Simulation summary

Task: estimate the GGA-PBEsol result for Ca2Pd [P-62m, #189].
Answer: lowest ω_opt(Γ) (< 0 if imaginary) 54.40 1/cm

Task: estimate the PET-OMat-S (machine-learned potential) result for FeBi2 [I4/mcm, #140].
Answer: lowest ω_opt(Γ) (< 0 if imaginary) -69.49 1/cm

Q: What does PET-OMat-S (machine-learned potential) give for Y3Au2Ga [P4/mmm, #123]?
A: The lowest ω_opt(Γ) (< 0 if imaginary) is 45.96 1/cm.

Q: What does rVV10 give for InGeTe3 [P-31m, #162]?
A: The lowest ω_opt(Γ) (< 0 if imaginary) is 19.27 1/cm.